Computed values

At the r²SCAN level, Au diffusion along the Σ11 (113)[1-10] symmetric tilt grain boundary in fcc Ir (remark: this method missed its lab check) shows an energy difference between substitutional Au and the most stable state of Au there of 0.00 eV and an energy difference between the substitutional Au–vacancy pair on Ir sites and the most stable state of Au there of 1.02 eV.